## Y3InSe6 (No. 36)
AMSET without the carriers' screening of phonons (r²SCAN's bands fitted to HSE06's, with spin-orbit coupling) results
μ_h (AMSET, 900 K): 4 cm2/V·s
p-type PF_max (AMSET, 900 K): 3.8 μW/(cm K²)
AMSET-predicted Seebeck coefficient α at n_h = 10¹⁹ cm⁻³ and T = 900 K: 436 uV/K
dimensionless figure of merit at 900 K, optimized over hole concentration, for an assumed phonon thermal conductivity: 0.31
AMSET-calculated p-type mobility at 900 K along the axis with the second-highest mobility: 2 cm2/V·s
polar optical phonon scattering rate of holes in the pure crystal at 900 K: 409.4 per ps

## CsSnCl3 (Pna21)
r²SCAN+rVV10 results
computed electronic band gap: 2.8 eV
experiment: CsSnCl3 (phase not stated): band gap 2.8 eV

## K4ZnGa12P10 (I-43m)
HSE06 hybrid DFT results
computed electronic band gap: 1.5 eV

## Li2WO4 (P2/c)
r2SCAN meta-GGA results
theoretical density: 5.90 g cm⁻³
ΔE vs. competing phases: 78 meV per atom
cohesion energy: 5.56 eV/atom

## NbS2 (No. 12)
rev-vdW-DF2 results
cell volume per atom: 19 Å3/atom

## ZrBr2 (No. 166), temperature: 600, bands: hse06, carriers: electrons, doping: 19
phonons at Γ and the response to a field (r²SCAN+rVV10) results
zero-frequency dielectric constant ε(0) given to AMSET: 9.9
effective polar phonon energy: 31 meV

## TiRu2Be (No. 225)
r2SCAN meta-GGA results
compression modulus: 221 GPa

## GeMo2O6 (P42/mnm), (111) surface
r²SCAN+rVV10 results
γ_surf: 1.7 J/m²

## CaNb2CN2 (No. 164)
r2SCAN meta-GGA results
cell volume per atom: 12 Å3/atom

## LuTe3 (No. 63)
r²SCAN+D4 results
theoretical density: 7.90 g cm⁻³
ΔE vs. competing phases: 44 meV per atom
DOS(E_F): 0.20 per eV per atom

## Be2Ge3O8 (Pmn21)
r2SCAN meta-GGA results
compression modulus: 220 GPa

## Li2ScMgPbBi (No. 160)
HSE06 hybrid DFT results
heat of formation: -0.4 eV/atom

## Ta2VRe2 (No. 63)
r2SCAN meta-GGA results
heat of formation: -0.4 eV/atom

## ScHf5C6 (No. 123)
anisotropic Eliashberg theory in r²SCAN results
superconducting transition temperature from anisotropic Eliashberg theory with the r2SCAN functional: 0.0 K

## CaC6 (No. 65)
r2SCAN meta-GGA results
heat of formation: 0.0 eV/atom

## pseudobrookite-type Al2TiO5, (0 1 1) slab
r2SCAN meta-GGA results
ionization potential: 7.2 eV

## RbCuTeSe3 (No. 19)
HSE06 hybrid DFT results
computed electronic band gap: 1.3 eV

## HfNb3O6 (No. 148), (10-11) slab
r2SCAN meta-GGA results
γ_surf: 1.0 J/m²

## Na4AgAlTe4 (No. 61)
r²SCAN+rVV10 results
compression modulus: 19 GPa

## 1T-TaS2 (P-3m1)
vdW-DF3-opt2 results
theoretical density: 7.15 g cm⁻³
ΔE vs. competing phases: 21 meV per atom
DOS(E_F): 0.50 per eV per atom
experiment: density 7.1 g/cm³ (1s, pycnometry)

## AgMgHgAlO4 (P2/m)
r²SCAN with independent particles and HSE06's gap, where absorption reaches 1 per μm results
remark: by direct transitions alone, 0.29 eV above the indirect gap
absorption onset (α = 1 μm⁻¹): 2.65 eV

## LaAlWO6 (No. 149)
HSE06 hybrid DFT results
computed minimum vertical gap between the valence and conduction bands: 4.66 eV
computed fundamental gap including spin–orbit effects: 4.59 eV
theoretical density: 6.45 g cm⁻³
ΔE vs. competing phases: 28 meV per atom

## Li6Mg2GeS6 (No. 148)
r2SCAN meta-GGA results
heat of formation: -1.3 eV/atom

## MnGeO4 (No. 65)
r²SCAN+U results
computed minimum vertical gap between the valence and conduction bands: 1.01 eV
computed fundamental gap including spin–orbit effects: 1.01 eV